DFT results

| Crystal | Case | Theory | Remark | Core-level Rh 3d5/2 binding energy (from the Fermi level, calibrated to one measured line) [eV] | Core-level Rh 3d5/2 binding-energy shift (relative to the substrate's own line) [eV] |
|---|---|---|---|---|---|
| adsorbate-free Rh(111) | surface Rh atom (bonded to 9 Rh, and to Si of the adsorbate; 0.1 Å above the adsorbate-free surface's top heavy atom) beside reacted SiCl4 (split into Cl3Si (on Rh) and Cl (on Rh)), coverage 1.01 per nm² | PBEsol ΔSCF on r²SCAN+rVV10 geometries | its lab check passed, but had no case like this; other products may be lower | 307.13 | -0.08 |